At the r2SCAN + T-matrix level, the Fe_i defect in rutile SnO2 in P4_2/mnm (charge +3, 5 unpaired electrons) (remark: not checked against measurements; the defect's scattering is probably a little low; a charged defect's resonance can depend on the cell's size; leaves out scattering by the defect's spin or reorientation) shows a lowest resonant phonon-scattering frequency (sharp or broad, from the scattering phase shifts) of 1.8 THz.
According to r2SCAN + T-matrix, the As_i defect in 4H-SiC (4H polytype, charge +5) (remark: not checked against measurements; the defect's scattering is probably a little low; a charged defect's resonance can depend on the cell's size) has a lowest resonant phonon-scattering frequency (sharp or broad, from the scattering phase shifts) of 6.7 THz.
At the HSE06 (partly with r2SCAN force constants) + T-matrix level, As on O's site in monoclinic HfO2 in P21/c (threefold O site, charge +1, As relaxed off the site, like an interstitial beside a vacancy) (remark: not checked against measurements; the defect's scattering is probably a little low; a charged defect's resonance can depend on the cell's size; the host's anharmonic force constants fit less well than usual) shows a lowest resonant phonon-scattering frequency (sharp or broad, from the scattering phase shifts) of 2.1 THz.
According to r2SCAN + T-matrix, Zr on Si's site in diamond cubic Si in Fd-3m (neutral, Zr relaxed off the site) (remark: not checked against measurements) has a lowest resonant phonon-scattering frequency (sharp or broad, from the scattering phase shifts) of 2.4 THz.